We ran r²SCAN on Li$_{4}$CoH$_{5}$ [I4/m] and found that its energy of formation is -0.4 eV per atom. We ran HSE06 on ZnPt$_{2}$O$_{5}$ [Pmn2$_{1}$] and found that its energy of formation is -0.7 eV per atom. When TmY7Ac8O24 [P-1] is calculated with PBEsol, the energy to lift an f electron into the empty bands, in the Hubbard-I limit is 6.4 eV. When CdZnMn2O4 [I-4] is calculated with r²SCAN+U, the volume is 14 Å³ per atom. We ran Meep, on r²SCAN with the gap of HSE06 on Ba$_{2}$SrTe$_{3}$ [Immm] and found that its efficiency of a flat lens's zone at 532 nm is 63 %. When ScHf$_{4}$Ir$_{3}$Pt$_{2}$Sn$_{2}$Bi$_{2}$Te [Imm2] is calculated with r²SCAN, the density is 12.87 g/cm³, the energy above competing phases is 38 meV/atom and the cohesive energy is 5.96 eV/atom. When Mg2TeSe [P-4m2] (temperature: 300) is calculated with Boltzmann equation in PET-MAD, on a structure that the potential relaxed and DFT didn't, the share of the lattice thermal conductivity that is tunnelling between modes at 300 K by the Boltzmann equation in a learned potential is 0.37 %, the share of the heat-carrying phonons' scattering that is by four-phonon collisions at 300 K by the Boltzmann equation in a learned potential is 15.6 %, the free path beyond which half of the heat is carried at 300 K by the Boltzmann equation in a learned potential is 100.6 nm, the lattice thermal conductivity along a at 300 K by the Boltzmann equation in a learned potential is 15.47 W/(m K), the lattice thermal conductivity along b at 300 K by the Boltzmann equation in a learned potential is 15.47 W/(m K) and the lattice thermal conductivity along c at 300 K by the Boltzmann equation in a learned potential is 13.21 W/(m K). When RuIr2ZnGa2Ge2 [Pnn2] is calculated with HSE06, the calculated band gap is 0.3 eV. When 2H-LiTaS$_{2}$ is calculated with HSE06, the calculated band gap is 1.1 eV. When Ba2N [I4/mcm] is calculated with r²SCAN+rVV10, the contrast of the reflectance between polarisations at 1550 nm is 8 points. When Sn5Te6 [R-3m] is calculated with r²SCAN, from the Fermi surface, the mean plasma frequency is 2.50 eV. We ran rev-vdW-DF2 on MgAs2Br2 [R-3m] and found that its energy of formation is -0.9 eV per atom. When InGaSe3 [Cc] (bands: hse06, direction: fastest, kelvin: 300, field: 100, length: 50, height: 1.2) is calculated with ensemble Monte Carlo (on r²SCAN's valleys corrected by HSE06, with an input set by hand) (remark: with an input chosen by hand), the maximum drift velocity of electrons is 1.57 10⁷ cm/s, the field at which electrons reach 90% of their maximum velocity is 24 kV/cm, the field at the electrons' peak velocity is 31 kV/cm, the fall of the electrons' velocity between the field of its maximum and twice that field is 31 %, the drift velocity of electrons at 100 kV/cm is 0.82 10⁷ cm/s and the mean energy of electrons at 100 kV/cm is 1.039 eV. When L12 HfAl$_{3}$ is calculated with r²SCAN, the volume is 17 Å³ per atom. We ran r²SCAN on stannite-type Cu$_{2}$HgSiTe$_{4}$ (temperature: 300) and found that its lattice thermal conductivity along c at 300 K by the Boltzmann equation in r2SCAN is 2.18 W/(m K). We ran r²SCAN on NaMg$_{5}$CdInO$_{8}$ [P1] and found that its density is 4.98 g/cm³, its energy above competing phases is 70 meV/atom and its cohesive energy is 4.66 eV/atom.